The band of the bend of SiH bonded to three Si (8 modes per cell) at the reacting site before the step Si-H* + SiCl4 → Si-SiCl3* + HCl on H/Si(100)-(2×1) at 1 ML coverage (one H on each dimerized Si) (1.2 nm² cell) was studied in rev-vdW-DF2, where its intensity-weighted ⟨ν̃_harm⟩ equals 590 cm-1.
the loss of one H atom from adsorbed CH3CCHC(CH3)O to the Mo(110) surface, leaving CH3CCHC(CH2)O* and H* was studied in RPBE//rev-vdW-DF2 (remark: not checked against measurements), where its reaction energy relative to isolated adsorbed species, without coadsorbate interactions equals -0.35 eV.
the gas-phase dissociative ionization e⁻ + MoCl4(OEt) → MoCl3(OEt) + Cl⁺ + 2 e⁻ was studied in B2GP-PLYP-D3(BJ)//ωB97X-D3(BJ) (remark: not checked against measurements), where its Eth (thermochemical, 0 K) equals 15.45 eV.
Within PBE0-D3(BJ)//ωB97X-D3(BJ), the MoHCl3 + H⁻ channel of DEA to gaseous MoH2Cl3 (remark: not checked against measurements) is found to have an Eth (thermochemical, 0 K) of 1.24 eV.
Within PBEsol on HSE06 geometries, the Ga_Zn–N_O center in InGaZnO4 (IGZO) (P2/m) (Ga and Zn ordered in rows, charge +1, spin 1/2, on the O site with 2 Ga and 2 Zn at a mean 2.03 Å, about Cs symmetry, nucleus: In with 6 O at 2.14 to 2.22 Å, 3.22 Å from the atom with the most spin) (remark: the isotropic part lacks core polarization) is found to have an A_iso(¹¹⁵In) of -9.71 MHz and an anisotropic ¹¹⁵In hyperfine interaction constant b (A∥ = a + 2b) of -0.09 MHz.
Randomly placed Ir atoms on Al sites in IrAl (Pm-3m) (6.1 per 100 lattice sites, or 12% of the Al sites) was studied in LDA on PBEsol geometries (remark: a cell changed shape, which a film might not allow), where its N(EF) equals 0.35 states/(eV atom).
Within r²SCAN + a Boltzmann size-effect model, B2 MgAu (Pm-3m) ((110) top surface, current in that plane and perpendicular to [001], single crystal with fully diffuse surfaces) (remark: not checked against measurements; its bulk resistivity comes from a calculation that missed its lab check) is found to have a film resistivity ρ at t = 5 nm, T = 295 K of 15.3 uOhm cm, a film resistivity ρ at t = 10 nm, T = 295 K of 10.7 uOhm cm and a film resistivity ρ at t = 20 nm, T = 295 K of 8.14 uOhm cm.
1,3-butadiene adsorbed on hydroxylated α-Al2O3(0001), with 15.3 bridging OH per nm² (coverage 0.73 per nm², intact) was studied in rev-vdW-DF2//r²SCAN+rVV10 (remark: not checked against measurements), where its electronic adsorption energy ΔE_ads, exothermic negative equals -0.42 eV.
acid hydrolysis of the Si–N bond in the silicon nitride cluster model SiH(OH)2-NHSiH3 by H3O⁺ in aqueous solution (3 further explicit waters, etchant at 1 mol/L, associative path) was studied in DLPNO-CCSD(T)/CBS//B3LYP-D4 plus ωB97M-V/SMD solvation (remark: this method missed its lab check; the vibrations don't confirm a saddle), where its relative Gibbs energy of TS1 (Si-O formation, 25 °C, separated reactants taken as zero) equals 40.6 kJ/mol.
Within DD-r²SCAN, a Sn_Hf center in monoclinic hafnium oxide (net spin 1 μB at charge -1 and 0 μB at charge -2) (remark: one charge is never the lowest (negative U); the host also self-traps holes; such values missed their lab check) is found to have a 0 K emission peak width (FWHM) for capture of a VBM hole by the -2 charge state of 0.59 eV.
The reaction Ru(tmm)(CO)3 → Ru(tmm)(CO)2* + CO (Ru(tmm)(CO)3 = tricarbonyl(trimethylenemethane)ruthenium) at a full inhibitor layer of trichloro(propyl)silane (bound by Si(nPr)Cl3 + H* → SiC3H7Cl2* + HCl; 2.6 per nm²), less one molecule per cell, on amorphous Si3N4, surface groups: 4.3 NH2/nm² + 4.3 NH/nm² (1.16 nm² cell) was studied in HSE06-D3(BJ)//r²SCAN+rVV10 (remark: not checked against measurements; its edge-sharing tetrahedra may be unusually reactive; one patch of a glass that a learned potential made; the slab has a lower form), where its reaction energy from the separated reactants to the adsorbed products equals 1.29 eV and its ΔE, separated reactants → separated products equals 1.43 eV.
the reaction AlH(N(CH3)2)2* → AlH(N(CH3)2)* + N(CH3)2* on Al-terminated RuAl(100) was studied in rev-vdW-DF2 (remark: this method puts whole depositions too far uphill), where its reaction energy relative to isolated adsorbed species, without coadsorbate interactions equals 0.87 eV.
Ge–Si bond oxidation in GeH(GeH3)(SiH3)-SiH3 (SiGe model cluster) by aqueous HO2⁻ (3 further explicit waters, etchant at 1 mol/L, multistep oxidation) was studied in ωB97M-V/SMD//B3LYP-D4 (remark: this method missed its lab check; the change with temperature is unreliable; ωB97M-V's barriers for Ge and SiGe are far above those from measured etch rates), where its Gibbs free energy barrier at 80 °C (largest rise from the reactants or any preceding minimum) equals 52.3 kJ/mol and its base-10 logarithm of the per-bond Eyring rate in s⁻¹ at 80 °C and an etchant concentration of 1 mol L⁻¹ equals 5.1.
the elementary step SiCl2N(C(CH3)(NCH3))(CH3)* → SiCl2* + Me-amd* on the silicon-terminated (111) surface of CoSi2 (Me-amd: N,N'-dimethylacetamidinate) was studied in RPBE//rev-vdW-DF2 (remark: not checked against measurements), where its reaction energy relative to isolated adsorbed species, without coadsorbate interactions equals 0.15 eV.
the surface reaction AlBrI3* → AlBrI2* + I* on the Al-terminated γ-TiAl(110) surface was studied in harmonic transition-state theory on optB88-vdW//rev-vdW-DF2 (remark: the same calculation in rev-vdW-DF2 missed its lab check on barriers), where its log10 of the forward rate constant in s⁻¹ at 200 °C equals 12.0, its log10 of the forward rate constant in s⁻¹ at 300 °C equals 12.0, its log10 of the forward rate constant in s⁻¹ at 400 °C equals 12.0 and its log10 of the reverse rate constant in s⁻¹ at 300 °C, per site at unit coverages equals 6.1.
free-standing GeO2(110) (α-PbO2-type parent phase, Pbcn, No. 60, thickness of 5 cation layers) (indexed on a 4.3 × 5.3 × 4.8 Å cell, bare) was studied in one-shot HSE06 on r²SCAN+rVV10 orbitals and geometries (remark: not checked against measurements; the k-mesh can miss a band edge), where its ionization energy averaged over both surfaces equals 8.86 eV, its E_vac − E_CBM averaged over both faces equals 5.24 eV and its calculated band gap Eg (counting any surface states) equals 3.6 eV.
Within PBEsol (partly with r²SCAN force constants) + T-matrix and Boltzmann transport, a Cl_C center in diamond (carbon) (charge +1, no free-carrier scattering) (remark: the same calculation in r2SCAN missed its lab check on dopants that give free carriers; rough, as it's largely extrapolated to long waves; from a small supercell, whose images affect the defect strongly; the force constants are rough) is found to have a 300 K lattice thermal conductivity at a defect density of 1E21 cm-3 of 143 W/m·K.
The etch reaction NiO(s) + 2 CH3COOH(g) → Ni(CH3COO)2(g) + H2O(g) of NiO(s) (Fm-3m) was studied in HSE06-D3(BJ)//r²SCAN+rVV10 (remark: only r2SCAN+rVV10 has a lab check's verdict; a structure isn't fully relaxed; another spin state is close in energy), where its overall reaction energy, normalized per atom removed equals 1.34 eV.
an isolated pair of neutral V and Co atoms (lowest electronic state found, relative to the separate atoms) was studied in scalar-relativistic PBE0 (remark: not checked against measurements), where its two-body interaction energy at 0.2 Å separation equals 11391.7 eV, its two-body interaction energy at 0.25 Å separation equals 6917.9 eV, its two-body interaction energy at 0.3 Å separation equals 4428.4 eV, its two-body interaction energy at 0.35 Å separation equals 2989.2 eV, its two-body interaction energy at 0.4 Å separation equals 2113.4 eV and its two-body interaction energy at 0.45 Å separation equals 1533.4 eV.
An added Ti atom (bonded to 5 O at 1.92 to 2.14 Å and 1 N at 2.00 Å; 2.1 Å into the amorphous HfO2 from the electrode's outer plane) at Ti on Hf's site (2.1 Å into the amorphous HfO2 from the electrode's outer plane) in a stack of amorphous HfO2/amorphous SiO2 stack sandwiched between TiN(001) electrodes with 1.7 additional oxygen atoms/nm² was studied in LAK ΔSCF on r²SCAN geometries (remark: atoms' shifts narrowly missed their lab check; one small model of the interface; includes a wider rearrangement of the stack; a final state screened by an electron from the metal, up to 1 eV under the poorly screened one), where its Ti 2p3/2 core-electron binding energy (CEBE) from the Fermi level, with one-line calibration to experiment equals 455.87 eV and its Ti 2p BE shift vs. the mean BE inside the defect-free electrode equals 0.87 eV.
Within LC-ωPBE, a dangling bond on an N atom bonded to two Si, near Si3N4/polar-GaN interfaces (3.3 Å into the amorphous Si3N4 from interface 2, the N face, (000-1), of GaN against Si3N4, total charge 0, reaction: N• + H2 → N-H + H) (remark: one path at one site in one model; the released atom ends up bonded, not free; not checked against measurements) is found to have a ΔEIS vs. DB⁰ + H2(g) of 0.32 eV and a ΔE(∞), reactants and products each at infinite separation of -0.05 eV.
a 180°-twisted SnS2 bilayer with AbC AcB stacking (at -4% biaxial strain, sites lettered from the bottom, anions in capitals) was studied in optB86b-vdW (remark: not checked against measurements), where its electrostatic potential difference (vacuum above minus vacuum below) equals 4.3 mV, its interlayer shear mode frequency in the rigid-layer approximation equals 18.0 cm-1, its layer-breathing mode (LBM) frequency for rigid layers equals 32.1 cm-1 and its electrostatic potential offset Δφ of the upper layer relative to the lower (averaged over atomic positions) equals 5.9 mV.
an isolated system of two neutral helium atoms (lowest electronic state found, relative to the separate atoms) was studied in scalar-relativistic LDA (remark: the same calculation in r2SCAN missed its lab check on noble gases' repulsion below 80 eV), where its two-body interaction energy at 0.25 Å separation equals 88.17 eV, its two-body interaction energy at 0.3 Å separation equals 64.95 eV, its two-body interaction energy at 0.35 Å separation equals 50.25 eV, its two-body interaction energy at 0.4 Å separation equals 39.73 eV, its two-body interaction energy at 0.45 Å separation equals 32.06 eV and its two-body interaction energy at 0.5 Å separation equals 26.21 eV.
Within DFT-r2SCAN, an O atom (bonded to 1 In, 1 Ga and 1 Zn; 3.13 Å from the defect) at an O vacancy (charge 0; the missing O was bonded to 1 In, 1 Ga and 2 Zn; nearest metals Zn at 1.6 Å, Ga at 1.8 Å, Zn at 1.8 Å, In at 2.9 Å and Zn at 3.4 Å) in In-Ga-Zn oxide (amorphous, 2:1:2 metal atomic ratio) (remark: such values missed their lab check; a learned potential made the glass) is found to have a NQCC C_Q for ¹⁷O of 4.41 MHz and an electric field gradient asymmetry parameter of 0.41.